First-principles data

Crystal & Symmetry & Case & Functional & Remark & Energy of substitution [eV] \\
\hline
Au$_6$CaGe$_2$ & P4/mmm & Pd dopant on an Au site (Pd$_{\mathrm{Au}}$) (12-fold site), 1/24 substitution & GGA-PBEsol & doubtful & -0.2 \\